Computed values

We ran r²SCAN on tetragonal Ta4Zn5 [I4/mmm, tetragonal] and found that its mean Bader charge (Ta) is 0.44 e and its mean Bader charge (Zn) is -0.35 e.
We ran r²SCAN on triclinic CuAuSn3 [P-1, triclinic] and found that its mean Bader charge (Cu) is -0.29 e, its mean Bader charge (Au) is -0.76 e and its mean Bader charge (Sn) is 0.35 e.
When monoclinic Sr2PtRuO6 [C2/m, monoclinic] is calculated with r²SCAN, the mean Bader charge (Sr) is 1.62 e, the mean Bader charge (Pt) is 1.13 e, the mean Bader charge (Ru) is 2.11 e and the mean Bader charge (O) is -1.08 e.
We ran r²SCAN on tetragonal CeHfGe2O8 [I-4m2, tetragonal] and found that its mean Bader charge (Ce) is 2.51 e, its mean Bader charge (Hf) is 2.82 e, its mean Bader charge (Ge) is 2.47 e and its mean Bader charge (O) is -1.28 e.